DFT results

According to r2SCAN+rVV10, a T-phase (P42/nmc) ZrO2 (112) film with 8 layers of metal ions and vacuum on both sides (indexed on a 3.6 × 3.6 × 5.2 Å cell, with 3 HF taken up on each face per 37 Å² cell) (remark: not checked against measurements; it may have no barrier to the lower form; sensitive to the arrangement of H; only metastable) has an unsigned vacuum potential jump ΔV_vac between opposite faces of 0.01 eV and a ΔIP vs. bare film (bulk VBM reference, mean of both surfaces) of 1.73 eV. According to PBEsol on r2SCAN+rVV10 geometries, a free-standing (10-10)-cut membrane of corundum-structured Al2O3 (R-3c) comprising 12 cationic layers (indexed on a 4.8 × 4.8 × 13.0 Å cell, with 3 HF taken up on each face per 62 Å² cell) (remark: not checked against measurements; sensitive to the arrangement of H) has an unsigned vacuum potential jump ΔV_vac between opposite faces of 0.00 eV. At the r2SCAN on r2SCAN+rVV10 geometries level, a free-standing (110) film of 8 cation layers cut from cubic (fluorite, Fm-3m) CeO2 (with 1 H2O taken up on each face per 42 Å² cell) (remark: not checked against measurements; sensitive to the arrangement of H) shows an unsigned vacuum potential jump ΔV_vac between opposite faces of 0.04 eV. According to PBEsol on r2SCAN+rVV10 geometries, an isolated TiO2(112) slab of 6 cation layers cleaved from bulk anatase (I41/amd) (with 2 H2O taken up on each face per 29 Å² cell) (remark: not checked against measurements; sensitive to the arrangement of H) has an unsigned vacuum potential jump ΔV_vac between opposite faces of 0.01 eV.